Computed values

An interstitial Li atom in alpha-quartz silicon(IV) oxide (charge 0, spin 1/2, about C1 symmetry, nucleus: O with 2 Si at 1.60 to 1.61 Å, 3.46 Å from the atom with the most spin) was studied in HSE (remark: this charge is never the stable one; its structure isn't quite that of the measured centre), where its ¹⁷O A_iso equals -19.0 MHz, its ¹⁷O anisotropic HFCC A_aniso (A∥ = A_iso + 2A_aniso) equals -1.39 MHz, its e²qQ/h for ¹⁷O equals -5.51 MHz, its asymmetry parameter of the electric-field-gradient (EFG) tensor equals 0.11, its N↑ − N↓ in the atom's Voronoi cell equals 0.036 electrons and its l = 0 projected spin population in the atom's PAW sphere equals 0.002 electrons.
Within HSE06 on r2SCAN+rVV10 geometries, tetragonal (P42/nmc) Hf0.5Zr0.5O2 with Gd on 3.12% of the cation sites and F on 1.56% of the anion sites (stress-free, one quasi-random Zr16Hf15GdO63F cell) (remark: not checked against measurements; 4f levels left out) is found to have an E_HOMO − E_HOMO(polar Pca2_1 phase), anion-aligned of -0.14 eV and a ΔE_C relative to the polar Pca21 phase (aligned at the anions) of 0.06 eV.
A Hg dopant on a Hf site in monoclinic hafnium dioxide (lowest-energy structure taken separately for each charge) was studied in HSE (remark: not checked against measurements), where its Ω_rel for q = -2 with E_F at the valence-band maximum equals 10.4 Å³, its relaxation volume ΔV_rel of the -2 charge state, Fermi energy at the conduction band edge equals 10.3 Å³, its biaxial strain coefficient of the formation energy ((001) plane, tensile strain positive) in charge state -2, Fermi energy at the valence-band maximum equals -249 meV/% and its strain coefficient of the formation energy for uniaxial stress along [100], tension positive, charge state q = -2, E_F = VBM equals -127 meV/%.
gaseous NiOBr (name: bromooxonickel) was studied in CCSD(T)//ωB97X-D3(BJ) (remark: not checked against measurements), where its VIE equals 10.54 eV, its adiabatic ionization energy (AIE) including structural rearrangement of the cation equals 10.05 eV, its vertical electron affinity EA_v equals 3.59 eV, its adiabatic electron affinity EA_ad equals 3.57 eV and its anion VDE equals 3.66 eV.
SiHF2* on Co/Si-terminated CoSi(100) was studied in optB88-vdW//rev-vdW-DF2 (remark: the same calculation in rev-vdW-DF2 missed its lab check), where its formation energy (gas-phase references: HF, SiH4, H2) equals -3.62 eV.
A C atom (in C6H18HfN3; bonded to 3 H and N; one of 6 alike) of the adsorbed product of the step Hf(NMe2)4 → Hf(NMe2)3* + NMe2* on clean InP(110) slab (adsorption density 0.68 nm⁻²) was studied in r2SCAN+rVV10 (remark: the product may have lower forms), where its min. C-H bond distance equals 1.09 Å, its distance from C to its farthest bonded H neighbor equals 1.10 Å, its interatomic distance between bonded C and N atoms equals 1.45 Å and its vertical offset Δz from the highest non-H atom of the pre-adsorption surface equals 3.5 Å.
Within rev-vdW-DF2//r2SCAN+rVV10, the reaction N-Hf(NH2)(NEtMe)2* + NH3 → N-Hf(NH2)2(NEtMe)* + HNEtMe (co-reactant's ligand exchange; following N-H* + Hf(NEtMe)4 → N-Hf(NEtMe)3* + HNEtMe and then N-Hf(NEtMe)3* + NH3 → N-Hf(NH2)(NEtMe)2* + HNEtMe; the grafted Hf is bonded to one NH and one NH2 of the surface) on β-Si3N4(0001) surface with 6.0 NH2/nm² and 6.0 NH/nm² (1.50 nm² supercell) (remark: not checked against measurements) is found to have an energy of adsorption before reaction, with negative values for bound states of -0.53 eV, a net reaction energy including product desorption, from separated reactants to separated products of 0.35 eV, an overall reaction energy at the best site found, separated reactants to separated products of 0.22 eV, a ΔE_rxn from the separated reactants to the adsorbed products, prior to desorption of -0.09 eV and an energy of desorption of the gaseous product of 0.44 eV.
S on Si's site next to Se on Si's site in diamond cubic Si (Fd-3m) (charge 0, atom: Se with 3 Si at 2.41 to 2.42 Å, part of the defect) was studied in r2SCAN ΔSCF (remark: such values missed their lab check, which had only other elements; one k-point can split like atoms by about 0.3 eV), where its Se 3d BE shift due to initial-state effects, relative to the Se-on-Si defect at q = 0 equals -0.61 eV.
A surface O atom (bonded to H, Zn and Ga; 0.5 Å below the adsorbate-free surface's top heavy atom) beside reacted hexafluoroacetylacetone (enol) (split into C5HF6O2 (on Ga) and H (on O)) on a-InGaZnO4 functionalized with OH at 6.9 groups/nm² (adsorption density 0.86 nm⁻²) was studied in r2SCAN ΔSCF on r2SCAN+rVV10 geometries (remark: its lab check passed, but had no case like this; one small patch, and a learned potential made the glass; the surface is metastable, as it has a lower form; other products may be lower), where its O 1s XPS peak position on a binding-energy scale zeroed at the adsorbate-free surface's vacuum level and calibrated with one measured line equals 536.88 eV, its O 1s binding energy shift relative to the substrate peak equals 2.33 eV, its O 1s initial-state shift vs. the substrate line equals 0.91 eV and its O 1s final-state shift vs. the substrate line equals 1.42 eV.
Within rev-vdW-DF2, Ir_Ni in NiSi(111) (Ni/Si-terminated, site depth 0.3 Å) (unit cell with b < a < c) is found to have a height h of Ir above the top atoms of the bare surface of -0.20 Å, an off-site relaxation distance of iridium of 0.08 Å, a r(Ir–nearest Si) of 2.31 Å, a r(Ir–nearest Ni) of 2.69 Å, a Bader effective charge of Ir of -1.50 e and a largest shift in a host atom's position of 0.14 Å.
Cl on O's site in a stack of amorphous SiO2 between W(110) electrodes with 1.8 more O per nm² (2.2 angstrom from the electrode's outer atomic plane at interface no. 1, bonding partners 1 Si and 2 W, 8.8×10¹³ per square centimetre) was studied in LAK (remark: one site in one model; the defect moves or rebonds away from this site; only its sign was checked against measurements), where its shift of the metal/oxide barrier for electrons (positive toward higher effective work function) equals 0.16 eV.
MoCl5 adsorbed on a full inhibitor layer of 3-hexyne (bound by hexyne + H* → C6H11*; 2.7 per nm²), less one molecule per cell, on amorphous MoO3 slab with a surface OH density of 4.1 per nm², modeling the native oxide on molybdenum (surface cell area 1.46 nm²) was studied in transition-state theory on r2SCAN+rVV10 (remark: not checked against measurements; one patch of a glass that a learned potential made; with estimated vibrations), where its Arrhenius E_des for intact molecular desorption at 400 °C equals 0.84 eV, its log10 of the prefactor of molecular desorption in s⁻¹ at 400 °C equals 18.9, its log10 of the first-order rate constant for molecular desorption in s⁻¹ at 250 °C equals 10.7 and its log10 of the first-order rate constant for molecular desorption in s⁻¹ at 400 °C equals 12.6.
Si at the coincidence interface between Rh(111) and bcc Ta(110) (A = 0.75 nm² per solute, coincidence lattice of 6:5 surface meshes, azimuthal rotation 19.5°, Ta strained by -0.4% and -2.4%) was studied in GGA-PBEsol (remark: not checked against measurements; an idealized interface, with no sites tried inside the Ta), where its solute segregation energy to the lowest-energy site from a substitutional site in bulk Rh (negative if bound) equals -0.10 eV.
Within HISS, an O vacancy near the interface of Hf0.5Zr0.5O2/SiO2 on Si(001) (1.8 Å into the amorphous Hf0.5Zr0.5O2 from interface 3, the second interface of SiO2 with Hf0.5Zr0.5O2, at a site bonded to 1 Hf + 1 Si) (remark: one site in one model; not converged with the cell's size; a lower structure may be missing; the same calculation in HSE06 missed its lab check) is found to have a spacing of the (q/q−1) and (q+1/q) charge transition levels, U_eff = ε(q/q−1) − ε(q+1/q), at q = +1 of -2.39 eV.
A metal with a share of the trapped electrons at interstitial H (charge -1; with two electrons trapped on metals) in amorphous oxide with a metal composition of In:Ga:Zn = 5:1:6 was studied in LAK ΔSCF on r2SCAN geometries (remark: not checked against measurements; a learned potential made the glass; without the cell's charged background, about 0.2 eV higher per unit of positive charge; most sites may ionize in a larger cell; some sites aren't minima in HSE06; most sites include a lasting rearrangement of the glass; most sites are probably less stable than at charge +1), where its minimum Zn 2p core-level shift (CLS) across 7 Zn sites, referenced to the mean Zn binding energy in the defect-free film equals -0.64 eV and its Zn 2p core-level binding energy shift relative to the Zn average in the defect-free film (maximum over 7 sites where the atom is Zn) equals 0.31 eV.
the product complex of the gas-phase reaction Ru(C2H5)Cp(CO)2 + SiCl(OSiH3)3 → RuCpCl(CO)2 + Si(OSiH3)3(CH2CH3) (singlet; second reactant: a molecular model of a chloride; surface modeled: silica) was studied in ωB97X-D3(BJ), where its Ru-C bond length (bond that breaks during the reaction) equals 4.58 Å, its Mayer bond order of the Ru–C bond broken in the reaction equals 0.00, its Si-Cl bond length (bond that breaks during the reaction) equals 4.06 Å, its Mayer bond order of the Si–Cl bond broken in the reaction equals 0.00, its Ru-Cl bond distance (bond that forms during the reaction) equals 2.37 Å and its MBO(Ru–Cl) for the bond formed during the reaction equals 0.82.
layered hexagonal (held flat) GaN with Mg on 4.17% of the cation sites and Nb on 2.08% of the cation sites (stress-free, one quasi-random Ga45Mg2NbN48 cell) was studied in r2SCAN+rVV10 (remark: not checked against measurements), where its lattice parameter a equals 3.316 Å and its c-axis length equals 4.689 Å.
Within r²SCAN, an O atom (neighbours Ga at 1.84 Å (which has 3 O), Zn at 1.95 Å (4 O), Zn at 1.96 Å (4 O); 2.88 Å from the defect) at an O vacancy (charge +1; the missing O was bonded to 1 Ga and 2 Zn; nearest metals Ga at 1.8 Å, Zn at 2.0 Å, Zn at 2.7 Å, Zn at 2.8 Å and Zn at 2.8 Å) in amorphous oxide of Ga and Zn in the atomic ratio 1:5 (remark: a learned potential made the glass; this form is never the stable one in HSE06) is found to have a site-projected s spin magnetisation (PAW sphere) of 0.005 electrons and an atomic p spin population (PAW sphere) of 0.067 electrons.
An O atom (bonded to 2 In and 1 Ga; 3.42 Å from the defect) at an O vacancy (charge +2; the missing O was bonded to 3 In and 1 Ga; nearest metals Ga at 2.1 Å, In at 2.2 Å, In at 2.6 Å, In at 2.6 Å and Ga at 3.3 Å) in amorphous In-Ga oxide (In:Ga = 2:1) was studied in r²SCAN (remark: such values missed their lab check; a learned potential made the glass), where its nuclear quadrupole coupling constant C_Q of ¹⁷O equals 3.08 MHz and its EFG tensor asymmetry equals 0.65.
electron-impact dissociative attachment of NHCl gas forming NH and Cl⁻ was studied in PBE0-D3(BJ)//ωB97X-D3(BJ) (remark: not checked against measurements), where its 0 K thermochemical limit for the reaction equals -0.77 eV.
Within DFT-LDA, the polar Pca2₁ phase of ZrO2 with 6.25 cat.% Si (σ = 0, Zr30Si2O64 SQS (one configuration), homogeneous P reversal through Pbcm, O anions traversing the metal planes) (remark: not checked against measurements) is found to have a ΔE_sw (switching barrier) of 166.3 meV per formula unit, a ΔE(reversed − initial), same dopant site occupancy of 0.1 meV per formula unit and a c-axis spontaneous polarization, half the polarization change on switching of 78.8 μC/cm2.
an O vacancy with added 2 H near the interface of amorphous Al2O3 on amorphous InGa3Zn2O8 (1.1 Å into the amorphous InGa3Zn2O8 from interface 1) was studied in HISS (remark: one site in one model; not checked against measurements), where its total binding energy with respect to 2 isolated H atoms (positive = stable), with the charge state held at 0 equals 5.41 eV.
perovskite-phase BaSnO3 ((001) film coherently strained by +1% in plane, P4/mmm, pseudocubic frame with a ≤ b, monodomain at 0 K and fixed strain) was studied in r2SCAN+rVV10 with PBEsol's Born charges and ε∞ (remark: not checked against measurements), where its large-signal ε_r (E ⊥ film plane, ±1 MV/cm) equals 17.7, its change in out-of-plane polarization from 0 to 1 MV/cm equals 1.47 μC/cm2 and its stored energy density U (E = 1 MV/cm, out of plane) equals 0.74 J/cm³.
A Si atom (bonded to 3 H, and to 2 Cu of the surface; one of 2 alike) of intact adsorbed Si3H8 on bare (111)-oriented copper surface (adsorption density 1.14 nm⁻²) was studied in r2SCAN ΔSCF on r2SCAN+rVV10 geometries (remark: its lab check passed, but had no case like this; partly dissociated, with a bond stretched by over 18%), where its Si 2p3/2 core-electron binding energy (CEBE) from E_F on a scale anchored to one measured line equals 99.81 eV.
Within RPBE//rev-vdW-DF2, the cyclic adsorbate cyclo[CH2CH2CH2CH2CH2CH2CHCH] on a Rh(211) slab (remark: the same calculation in rev-vdW-DF2 missed its lab check on binding energies) is found to have an adsorption free energy in the harmonic approximation at 200 °C and 10 Pa of 0.55 eV, an adsorption free energy in the harmonic approximation at 300 °C and 10 Pa of 0.83 eV and an adsorption free energy in the harmonic approximation at 400 °C and 10 Pa of 1.11 eV.
electron-impact dissociative attachment of TiCl3 gas forming TiCl2 and Cl⁻ was studied in PBE0-D3(BJ)//ωB97X-D3(BJ) (remark: not checked against measurements), where its 0 K thermochemical limit for the reaction equals 0.94 eV.
Within r2SCAN-D4//ωB97X-D3(BJ), the gas-phase dissociative electron attachment e⁻ + SCl3 → SCl2 + Cl⁻ (remark: not checked against measurements) is found to have a 0 K thermochemical limit for the reaction of -2.40 eV.
Within RPBE ΔSCF on r2SCAN+rVV10 geometries, an O atom (bonded to C, and to 2 Mo of the surface) of intact adsorbed CO on bare (110)-oriented molybdenum surface (adsorption density 0.89 nm⁻²) is found to have an O 1s core-electron binding energy (CEBE) from E_F on a scale anchored to one measured line of 531.65 eV.
the gas-phase reaction SiBrI3 → SiBrI + I2 was studied in r2SCAN-D4//PBE0-D3(BJ) (remark: not checked against measurements), where its ΔH_rxn at 298 K equals 285.3 kJ/mol.
Within ωB97M-V//ωB97X-D3(BJ), the gas-phase dissociation SiCl(OEt)⁻ → Si(OEt)⁻ + Cl (remark: not checked against measurements) is found to have an energy of dissociation at 0 K of 4.73 eV.
Within ωB97M-V//ωB97X-D3(BJ), the gas-phase dissociation of the weakly bound complex CHF2OCH3⁻ into CH3OCHF and F⁻ (parent molecule: difluoromethyl methyl ether) (remark: not checked against measurements; the ion is at best metastable) is found to have an energy of dissociation at 0 K of 1.94 eV.
Within r2SCAN+rVV10, ZrO2 in the antipolar Pbca structure, dual-substituted on the cation sublattice with 6.25% La and 6.25% Nb (zero stress, one Zr28La2Nb2O64 special quasirandom structure (SQS)) is found to have an effective coordination number of oxygen of 3.3 and an average bond length l_av of O of 2.146 Å.